First-principles data

| Crystal | Space group | System | Method | Remark | Result |
|---|---|---|---|---|---|
| Ta7Nb5Cr4 | P-43m | - | r²SCAN-L | doubtful: it includes the strain energy of another functional's geometry | alloy formation enthalpy from the Fm-3m parent compounds Nb3Cr and Ta3Cr -19.70 meV atom⁻¹ |
| VPd2Au | R3m | (11-20)-oriented surface, 8.3 Å thin film | DFT-PBEsol | - | E_vac − EF 4.65 eV |